* BeLiP (P4/nmm), conduction-band electrons: HSE06 + SOC maximum PF/τ at 300 K 21 ×10¹⁰ W/(m K² s), maximum PF/τ at 600 K 56 ×10¹⁰ W/(m K² s), maximum PF/τ at 900 K 93 ×10¹⁰ W/(m K² s)
* MgSrBaSi2O7 (P2_1), conduction-band electrons: HSE06 + SOC maximum PF/τ at 300 K 2.8 ×10¹⁰ W/(m K² s), maximum PF/τ at 600 K 7.7 ×10¹⁰ W/(m K² s), maximum PF/τ at 900 K 14 ×10¹⁰ W/(m K² s)
* PtBa (P6_3/mmc), conduction-band electrons: HSE06 + SOC maximum PF/τ at 300 K 8.5 ×10¹⁰ W/(m K² s), maximum PF/τ at 600 K 29 ×10¹⁰ W/(m K² s), maximum PF/τ at 900 K 40 ×10¹⁰ W/(m K² s)
* TaSnF7 (P2_1/m), conduction-band electrons: r2SCAN + SOC (remark: The electrons are so heavy that they may hop rather than move in bands, which the calculation assumes) maximum PF/τ at 300 K 6.2 ×10¹⁰ W/(m K² s), maximum PF/τ at 600 K 9.1 ×10¹⁰ W/(m K² s), maximum PF/τ at 900 K 8.7 ×10¹⁰ W/(m K² s)
* ordered Cd0.25Zn0.75O (Pmn2_1), holes: HSE06 + SOC maximum PF/τ at 300 K 12 ×10¹⁰ W/(m K² s), maximum PF/τ at 600 K 37 ×10¹⁰ W/(m K² s), maximum PF/τ at 900 K 57 ×10¹⁰ W/(m K² s)
* InGeTe3 (R-3), conduction-band electrons: r2SCAN + SOC (remark: The undoped crystal's own electrons and holes change the coefficient by 10 μV/K or more up to 10¹⁹ per cm³ at 900 K, and the second set's often at heavier doping and lower temperature too. Those values hang on the gap, and on giving electrons and holes the same relaxation time. r2SCAN usually makes a gap too narrow. HSE06 gives these bands a gap of 0.95 eV) maximum PF/τ at 300 K 16 ×10¹⁰ W/(m K² s), maximum PF/τ at 600 K 34 ×10¹⁰ W/(m K² s), maximum PF/τ at 900 K 44 ×10¹⁰ W/(m K² s)
* Hf2ZrNiPd3As4 (Pm), electrons: HSE06 + SOC maximum PF/τ at 300 K 1.2 ×10¹⁰ W/(m K² s), maximum PF/τ at 600 K 4.2 ×10¹⁰ W/(m K² s), maximum PF/τ at 900 K 6.3 ×10¹⁰ W/(m K² s)
* CdZr4P6O24 (R-3), holes: HSE06 + SOC maximum PF/τ at 300 K 4.7 ×10¹⁰ W/(m K² s), maximum PF/τ at 600 K 5.0 ×10¹⁰ W/(m K² s), maximum PF/τ at 900 K 5.0 ×10¹⁰ W/(m K² s)
* Bi2Rh (P2_1/c), conduction-band electrons: r2SCAN + SOC (remark: The undoped crystal's own electrons and holes change the coefficient by 10 μV/K or more up to 10²⁰ per cm³ at 300 K, up to 10²⁰ at 600 K and up to 10²¹ at 900 K, and the second set's often at heavier doping and lower temperature too. Those values, of which some even have their sign reversed, hang on the overlap, and on giving electrons and holes the same relaxation time. HSE06 gives these bands no gap) maximum PF/τ at 300 K 14 ×10¹⁰ W/(m K² s), maximum PF/τ at 600 K 36 ×10¹⁰ W/(m K² s), maximum PF/τ at 900 K 41 ×10¹⁰ W/(m K² s)
* BiMgBa2Sb (Cmc2_1), holes: HSE06 + SOC highest power factor normalised by the relaxation time at 300 K with a Seebeck coefficient of magnitude no less than 100 microvolts per K 4.2 ×10¹⁰ W/(m K² s)
* Ir2CaP2 (P3_221), holes: r2SCAN + SOC (remark: The undoped crystal's own electrons and holes change the coefficient by 10 μV/K or more up to 10¹⁸ per cm³ at 300 K, up to 10²⁰ at 600 K and up to 10²⁰ at 900 K, and the second set's often at heavier doping and lower temperature too. Those values, of which some even have their sign reversed, hang on the gap, and on giving electrons and holes the same relaxation time. r2SCAN usually makes a gap too narrow. HSE06 gives these bands a gap of 0.57 eV) maximum PF/τ at 300 K 15 ×10¹⁰ W/(m K² s), maximum PF/τ at 600 K 27 ×10¹⁰ W/(m K² s), maximum PF/τ at 900 K 34 ×10¹⁰ W/(m K² s)
* PbCdCa (P-62m), conduction-band electrons: r2SCAN + SOC (remark: The undoped crystal's own electrons and holes change the coefficient by 10 μV/K or more up to 10²¹ per cm³ at 300 K, up to 10²¹ at 600 K and up to 10²¹ at 900 K, and the second set's often at heavier doping and lower temperature too. Those values hang on the overlap, and on giving electrons and holes the same relaxation time. r2SCAN can close a real gap. HSE06 gives these bands no gap) maximum PF/τ at 300 K 7.9 ×10¹⁰ W/(m K² s), maximum PF/τ at 600 K 23 ×10¹⁰ W/(m K² s), maximum PF/τ at 900 K 34 ×10¹⁰ W/(m K² s)